Calculated properties

compound & symmetry & system & functional & remark & result \\
\hline
AuGeSb & No. 216 & - & OFR2 & - & density of states within about 0.2 eV of the Fermi level 0.268 states/eV per atom; mean Fermi velocity 7.583 10⁵ m/s \\
Nb2SiC & No. 194 & - & LDA & - & density of states within about 0.2 eV of the Fermi level 0.356 states/eV per atom \\
HfNb2P & No. 63 & - & HSE06 & - & density of states within about 0.2 eV of the Fermi level 0.308 states/eV per atom \\
PdSn3 & Pmmn & - & WC & doubtful: the k-mesh, or the interpolation on it, may be too coarse & density of states within about 0.2 eV of the Fermi level 0.475 states/eV per atom \\
UNCl & P4/nmm & +2% uniaxial strain along [001] & GGA-PBEsol & doubtful & density of states within about 0.2 eV of the Fermi level 1.726 states/eV per atom; spin polarisation near the Fermi level 98.98 % \\
Ta4Pt5Pd & P4/mmm & +1.5% uniaxial strain along [100] & r²SCAN+rVV10 & - & density of states within about 0.2 eV of the Fermi level 0.609 states/eV per atom; uniaxial stress, positive in tension 4.648 GPa \\
Si4CSn3 & Pmm2 & - & GGA-PBEsol & - & density of states within about 0.2 eV of the Fermi level 0.204 states/eV per atom \\
Hf6NiPt & No. 200 & on the lattice of Nb6NiPt & LDA & - & density of states within about 0.2 eV of the Fermi level 0.951 states/eV per atom \\
Nb3CrAl2Si2 & No. 156 & - & MS0 & - & density of states within about 0.2 eV of the Fermi level 0.559 states/eV per atom \\
Y3RuPb3Ge2 & No. 189 & on the lattice of Y3RuGa3Ge2 & r²SCAN+SOC & doubtful & density of states within about 0.2 eV of the Fermi level 0.407 states/eV per atom \\
Ni2CuSn4 & No. 166 & -1% biaxial strain in the (0001) plane & GGA-PBEsol & - & density of states within about 0.2 eV of the Fermi level 0.357 states/eV per atom; energy relative to the unstrained cell 2.080 meV/atom; mean in-plane stress, positive in tension -1.786 GPa \\
UFeSe3 & No. 63 & - & HSE06 & - & density of states within about 0.2 eV of the Fermi level 0.212 states/eV per atom; spin polarisation near the Fermi level 100 %; largest spin moment on one atom 2.180 μB \\
NiPd3 & No. 65 & - & MS0 & doubtful: the cell isn't fully relaxed & density of states within about 0.2 eV of the Fermi level 1.067 states/eV per atom; mean Fermi velocity 3.180 10⁵ m/s; spin polarisation near the Fermi level -63.14 %; largest spin moment on one atom 1.171 μB \\
Ba2Cu2PAs & No. 187 & +3% biaxial strain in the (10-10) plane & HSE06 & - & density of states within about 0.2 eV of the Fermi level 0.049 states/eV per atom \\
AuCu2GaS4 & No. 121 & -2% biaxial strain in the (001) plane & r²SCAN & - & density of states within about 0.2 eV of the Fermi level 0.643 states/eV per atom; energy relative to the unstrained cell 3.081 meV/atom; mean in-plane stress, positive in tension -1.339 GPa \\
Y3PdNiCuSi3 & P-6 & +2.4% biaxial strain in the (0001) plane, other dimensions held & HSE06 & - & density of states within about 0.2 eV of the Fermi level 0.227 states/eV per atom; energy relative to the unstrained cell 14.05 meV/atom; mean in-plane stress, positive in tension 5.007 GPa \\
RhSi2 & Fm-3m & on the lattice of RhGe2 & rSCAN & - & density of states within about 0.2 eV of the Fermi level 0.351 states/eV per atom; mean Fermi velocity 7.944 10⁵ m/s \\
TiNbGa2As2 & No. 99 & - & revTPSS & - & density of states within about 0.2 eV of the Fermi level 0.484 states/eV per atom \\
BaMgZn2 & R3m & - & OFR2 & - & density of states within about 0.2 eV of the Fermi level 0.752 states/eV per atom; mean Fermi velocity 3.888 10⁵ m/s \\
Hf2CrRh & No. 123 & - & r²SCAN+SOC & - & density of states within about 0.2 eV of the Fermi level 0.535 states/eV per atom; largest spin moment on one atom 1.504 μB; largest orbital moment on one atom, in size 0.049 μB \\
La2InO2 & No. 139 & +1.6% biaxial strain in the (001) plane, other dimensions held & GGA-PBEsol & doubtful: the average over energy may be far from the value at the Fermi level itself, and can even change the other way & density of states within about 0.2 eV of the Fermi level 0.982 states/eV per atom \\
BaCo2Si & No. 194 & -2.4% biaxial strain in the (0001) plane & HSE12 & - & density of states within about 0.2 eV of the Fermi level 0.272 states/eV per atom; spin polarisation near the Fermi level -14.94 %; largest spin moment on one atom 1.948 μB \\
Zr2VCu3 & No. 123 & - & r²SCAN & doubtful: the cells may be in different spin or electronic states, so their differences needn't come from the stated change & density of states within about 0.2 eV of the Fermi level 1.060 states/eV per atom \\
UCo2Ni2Sn & No. 44 & - & TM & doubtful: the average over energy may be far from the value at the Fermi level itself, and can even change the other way & density of states within about 0.2 eV of the Fermi level 1.169 states/eV per atom \\